Formula, Symmetry, Case, Method, Result
W, Im-3m, "1/2⟨111⟩ edge dislocation with an He interstitial, Burgers vector 1/2⟨111⟩, line along ⟨112⟩, glide plane (110), one defect per 7.7 Å of line", GGA-PBEsol, distance between He and its closest neighboring atom at the core 1.74 angstrom; net charge of He at the dislocation core from Löwdin population analysis 0.19 e; core-centre distance of the minimum-energy site 1.5 angstrom; excess Voronoi cell volume at its preferred segregation site in the solute-free core 7.4 %
Rh, Fm-3m, "He_i at the 1/2⟨110⟩ 60° dislocation, Burgers vector 1/2⟨110⟩, line along ⟨110⟩, glide plane (111), one defect per 8.0 Å of line", GGA-PBEsol, "shortest interatomic distance to He in the bulk crystal 1.79 angstrom; net charge on the helium atom from Löwdin population analysis, in the bulk 0.20 e"
Mo, Im-3m, "interstitial He at the 1/2⟨111⟩ 71° mixed dislocation, Burgers vector 1/2⟨111⟩, line along ⟨111⟩, glide plane (110), one defect per 8.1 Å of line", GGA-PBEsol, distance between He and its closest neighboring atom at the core 1.79 angstrom; net charge of He at the dislocation core from Löwdin population analysis 0.17 e; core-centre distance of the minimum-energy site 1.5 angstrom; excess Voronoi cell volume at its preferred segregation site in the solute-free core 6.2 %